{"formula": "TiWN", "sg": "Cm", "xc": "DFT-PBEsol", "density of states within about 0.2 eV of the Fermi level [states/eV per atom]": 0.369}
{"formula": "Fe2Co2PtNi3", "sg": "Pmm2", "case": "-2.4% uniaxial deformation along [100], cell otherwise fixed", "xc": "DFT-PBE", "density of states within about 0.2 eV of the Fermi level [states/eV per atom]": 0.742, "spin polarisation near the Fermi level [%]": -56.68, "largest spin moment on one atom [μB]": 2.938, "energy relative to the unstrained cell [meV/atom]": 6.196, "uniaxial stress, positive in tension [GPa]": -6.959}
{"formula": "fcc Ti", "xc": "DFT-r2SCAN", "density of states within about 0.2 eV of the Fermi level [states/eV per atom]": 1.555, "mean Fermi velocity [10⁵ m/s]": 3.516, "shear modulus (Hill average) [GPa]": 39.29, "Young's modulus (Hill average) [GPa]": 105.5, "energy relative to the hcp structure [meV/atom]": 71.27, "Poisson's ratio (Hill average)": 0.342, "experiment": "Ti (P63/mmc): Young's modulus = 115.7 GPa (293 K), Poisson's ratio = 0.31 (polycrystal, 298 K, typical value, isotropic); Ti (α, P63/mmc): shear modulus = 45.6 GPa"}
{"formula": "LiMg2Pt", "sg": "Fm-3m", "case": "(001) plane strained biaxially by +0.5%", "xc": "DFT-PBE", "density of states within about 0.2 eV of the Fermi level [states/eV per atom]": 0.374, "mean Fermi velocity [10⁵ m/s]": 8.106, "energy relative to the unstrained cell [meV/atom]": 0.175, "mean in-plane stress, positive in tension [GPa]": 0.371}
{"formula": "Co2HgCd", "sg": "Fm-3m", "xc": "revTPSS", "remark": "not the ground state", "density of states within about 0.2 eV of the Fermi level [states/eV per atom]": 1.149, "mean Fermi velocity [10⁵ m/s]": 2.858, "largest spin moment on one atom [μB]": 1.495}
{"formula": "AuCuSn2", "sg": "P-3m1", "case": "-3.6% uniaxial deformation along [0001], cell otherwise fixed", "xc": "TPSS", "density of states within about 0.2 eV of the Fermi level [states/eV per atom]": 0.303, "mean Fermi velocity [10⁵ m/s]": 11.85}
{"formula": "Hf5CN4", "sg": "R-3m", "case": "(0001) plane strained biaxially by -0.8%", "xc": "DFT-PBE", "density of states within about 0.2 eV of the Fermi level [states/eV per atom]": 0.283, "energy relative to the unstrained cell [meV/atom]": 2.424, "mean in-plane stress, positive in tension [GPa]": -4.011}
{"formula": "Ca4ZnBi", "sg": "P4mm", "xc": "r2SCAN+rVV10", "remark": "doubtful", "density of states within about 0.2 eV of the Fermi level [states/eV per atom]": 0.455}
{"formula": "CsCuCl3", "sg": "P63/mmc", "xc": "DFT-PBEsol", "density of states within about 0.2 eV of the Fermi level [states/eV per atom]": 0.754, "spin polarisation near the Fermi level [%]": -88.11, "largest spin moment on one atom [μB]": 0.536, "experiment": "CsCuCl3 (hexagonal, P6122): ordered moment = 0.58 μB (for Cu, 4.2 K)"}
{"formula": "CuSn3O4", "sg": "P4mm", "xc": "rev-vdW-DF2", "density of states within about 0.2 eV of the Fermi level [states/eV per atom]": 0.217}
{"formula": "ZrHf2C2Si", "sg": "P3m1", "case": "(0001) plane strained biaxially by -3.6%", "xc": "DFT-r2SCAN", "density of states within about 0.2 eV of the Fermi level [states/eV per atom]": 0.244}
{"formula": "FeCoPtNi", "sg": "Pmmm", "case": "(001)-plane biaxial strain: +2%, cell clamped out of plane", "xc": "DFT-PBE", "density of states within about 0.2 eV of the Fermi level [states/eV per atom]": 0.761, "mean Fermi velocity [10⁵ m/s]": 3.506, "spin polarisation near the Fermi level [%]": -55.51, "largest spin moment on one atom [μB]": 2.949, "energy relative to the unstrained cell [meV/atom]": 12.93, "mean in-plane stress, positive in tension [GPa]": 8.234}